Task: estimate the CCSD(T)//ωB97X-D3(BJ) result for the gas-phase ion-pair formation e⁻ + ZrH(NHMe)3 → ZrH(NHMe)2⁺ + NHMe⁻ + e⁻ (remark: not checked against measurements).
Answer: thermochemical onset at 0 K 9.67 eV